formula, case, theory, remark, mixing energy relative to isostructural FeS and FeSe sheets [meV/atom]
Fe₄SSe₃, sheet, PET-OMat-S (machine-learned potential), doubtful: the cell and its end members may not have kept one structure, -2.145